orthorhombic BeLi6O4 (Cmcm, #63), temperature: 300, bands: hse06, carriers: holes, doping: 19 by strained cells' stresses (r2SCAN) -> longitudinal modulus M passed to AMSET 195 GPa
orthorhombic H4Li2Mg (Cmmm, #65), temperature: 600, bands: hse06, carriers: holes, doping: 21 by strained cells' stresses (r2SCAN) -> longitudinal modulus M passed to AMSET 63 GPa
monoclinic Bi3ClS2Se2 (C2/m, #12) by strained cells' stresses (r2SCAN+D4) -> longitudinal modulus M passed to AMSET 55 GPa
AlIBr2 (Cm), temperature: 300, carriers: holes, doping: 19 by strained cells' stresses (r2SCAN+rVV10) -> longitudinal modulus M passed to AMSET 33 GPa
K3Au3P2 (R-3m), temperature: 600, carriers: holes, doping: 19 by strained cells' stresses (r2SCAN+rVV10) -> longitudinal modulus M passed to AMSET 45 GPa
hexagonal MoSSe (P63mc, #186), temperature: 300, bands: hse06, carriers: holes, doping: 19 by strained cells' stresses (r2SCAN+rVV10) -> longitudinal modulus M passed to AMSET 105 GPa
tetragonal Al2Se4Zn (I-4, #82), temperature: 300, bands: hse06, carriers: holes, doping: 19 by strained cells' stresses (r2SCAN) -> longitudinal modulus M passed to AMSET 82 GPa
alpha-O2Te, temperature: 300, bands: hse06, carriers: holes, doping: 19 by strained cells' stresses (r2SCAN) -> longitudinal modulus M passed to AMSET 67 GPa
orthorhombic GeMg2O4 (Pnma, #62), temperature: 300, bands: hse06, carriers: electrons, doping: 19 by strained cells' stresses (r2SCAN) -> longitudinal modulus M passed to AMSET 223 GPa
Pb2ScSbO6 (R3), temperature: 300, carriers: holes, doping: 19 by r2SCAN -> longitudinal modulus M passed to AMSET 207 GPa
anti-ReO3 Cu3N by r2SCAN -> longitudinal modulus M passed to AMSET 184 GPa, high-frequency dielectric constant ε_∞ used in the AMSET calculation 12.5, AMSET input static dielectric constant ε_0 12.9, effective polar optical phonon energy ħω_po 79 meV, deformation potential Ξ of the conduction band 0.3 eV
orthorhombic Pd3Rb2S4 (Fddd, #70) by strained cells' stresses (r2SCAN) -> longitudinal modulus M passed to AMSET 41 GPa